Calculated properties

According to r2SCAN, MgMo2N4 in P63/mmc has a heat of formation of -0.8 eV/atom.

At the r2SCAN+rVV10 level, Au4YP2F in P1, #1 shows a heat of formation of -1.0 eV/atom.